First-principles data

Formula  Space group  Case  Theory  Result
HfMnCoPt  Pmmm  under biaxial strain of +1% in the (001) plane  WC  density of states N(E) averaged over approximately EF ± 0.2 eV 0.648 states/eV per atom; ⟨vF⟩ 3.528 10⁵ m/s; spin polarisation in the vicinity of the Fermi level -62.15 %; maximum local spin moment 3.086 Bohr magnetons
LaCmBr3Cl3  P-6  +1.5% uniaxial strain along [11-20]  r2SCAN50  computed energy gap 7.6 eV
K3TaSeTe3  R3m  uniaxially strained by +0.5% along [0001]  PBEsol  volume per atom 36 Å³ per atom
HfTi3WC5  R3m  -  r²SCAN  volume per atom 11 Å³ per atom
Cd2Zr3O8  C2/m  under biaxial strain of +1% in the (010) plane  r²SCAN  ΔE vs. the undeformed cell 1.773 meV per atom; half-trace of the in-plane stress tensor (compression negative) 2.214 GPa
SnMoGe2  Pmc21  -  PBEsol  density of states N(E) averaged over approximately EF ± 0.2 eV 0.291 states/eV per atom
ScTiRu  Pmmm  -  PET-OMat-S (machine-learned potential)  bulk modulus K 106 GPa
LiLa2RuO6  C2/m  -2.4% biaxial strain in the (001) plane  SevenNet-l3i5 (machine-learned potential)  ΔE vs. the undeformed cell 8.306 meV per atom; half-trace of the in-plane stress tensor (compression negative) -4.541 GPa